First-principles data

Se2O [C2] was studied in EV93, where its onset of strong absorption (10 per μm) equals 1.919 eV, its reflectance at 589 nm equals 41.79 %, its extinction coefficient at 589 nm equals 1.133, its refractive index at 193 nm equals 1.128 and its extinction coefficient at 193 nm equals 1.336.

Within DFT (PBEsol), the (10-11) face of Ti7Cr6 [R-3m] (4.1 Å thick film) is found to have a density of states within about 0.2 eV of the Fermi level of 1.692 states/eV per atom.

Within r2SCAN+D3(BJ)-ATM, the (001) face of Zr2CuSi4 [Cmcm] (9.2 Å thick film) is found to have a work function of 4.39 eV.

Se substituting for P in Ag3PS4 [Pmn21] (1 in 4) was studied in r2SCAN meta-GGA, where its mean distance from the doped site to its 4 nearest neighbours equals 2.358 Å and its change in volume per atom equals -0.064 %.

Pt substituting for Os in ThOs2 [Fd-3m] (1 in 16) was studied in r2SCAN meta-GGA, where its density of states within about 0.4 eV of the Fermi level equals 0.907 states/eV per atom.

Within HISS, the (001) face of MoRh2 [Pnma] (16.4 Å thick film) is found to have a work function of 4.27 eV.

Within PET-OMAD-S (machine-learned potential), rhodium incorporated on the tin sublattice (RhSn) in chalcopyrite CdSnAs2 (substituted fraction x = 1/8) is found to have a substitution energy of 1.24 eV.

Within r2SCAN+rVV10, Co substituting for Ni in Zr5NiSb3 [P63/mcm] (1 in 4) is found to have a substitution energy of 0.66 eV.

Within r2SCAN+D3(BJ)-ATM, the (11-20) face of SrTa2O6 [P-31m] (10.6 Å thick film) is found to have an ionization potential of 7.99 eV.

Within HSE06 hybrid DFT, the neutral zirconium vacancy (VZr) (4-fold site) in Zr5TaGe4 [P4/m] (supercell size: 30 atoms, reference: pure elements) (remark: doubtful: it includes the strain energy of another functional's geometry) is found to have a formation energy of 3.22 eV.

Within DFT-LDA, Rb2SrZn2SeS3 [Cm] (remark: doubtful: it includes the strain energy of another functional's geometry) is found to have an energy of mixing from Rb2SrZn2S4 and Rb2SrZn2Se4 in the C2/m structure of -1.430 meV/atom.

Within DFT (PBEsol), Pb2InGa3O8 [R-3m] is found to have a hole mass (harmonic mean over directions) of 0.934 m_e and an energy of mixing from PbIn2O4 and PbGa2O4 in the Fd-3m structure of -15.35 meV/atom.